MACE-MPA-0 (machine-learned potential) run on PbNiPt2O6 in Cmmm finished: compression modulus = 154 GPa
rMS-RPBEl run on Mg8S5Se2Te in P3m1 finished: hole effective mass (harmonic mean over directions) = 0.480 m₀
vdW-DF3-opt1 run on MgRuIn in Amm2, #38 finished: cell volume per atom = 17 A^3/atom
r2SCAN run on NaCuIn2Se2Te2 in C2 finished: D_calc = 4.990 g/cm3, mean NN distance = 2.583 Å, a = 8.693 Å, b-axis lattice constant = 12.27 Å, lattice parameter c = 6.195 Å, lattice parameter β (conventional cell) = 132.7 °
r2SCAN run on Y2Hg2In in P4/mbm, #127 finished: D(E) averaged from about 0.2 eV below to about 0.2 eV above E_F = 0.572 states/eV per atom
r2SCAN run on Zr2FeIr in P4/mmm, #123, spins parallel finished: net spin moment = 0.3 μB/atom
MACE-MPA-0 (machine-learned potential) run on Cu2PtNiAl4 in Fmm2 finished: cell volume per atom = 13 A^3/atom
GW (G0W0 from PBEsol) run on V2AuAl in I4/mmm, #139 finished: theoretical E_g = 0.0 eV
HSE06 run on CsNa2NbO4 in I-42m, #121 finished: theoretical E_g = 5.4 eV
HSE06+D3 run on C6H2Br2N2O in P212121, #19, at 4 GPa finished: theoretical E_g = 2.6 eV
PBEsol run on B2 IrAl in Pm-3m, #221, +3% uniaxial strain along [110] (remark: doubtful) finished: D(E) averaged from about 0.2 eV below to about 0.2 eV above E_F = 0.398 states/eV per atom
r2SCAN run on chalcopyrite magnesium germanium arsenide, +1.2% biaxial strain in the (100) plane finished: hole effective mass (harmonic mean over directions) = 0.194 m₀, ΔE vs. the undeformed cell = 1.792 meV per atom, half-trace of the in-plane stress tensor (compression negative) = 1.000 GPa